Simulation summary

[r2SCAN meta-GGA] CaSc2O4 in No. 63, (130) surface plane: surface energy γ = 1.08 J m-2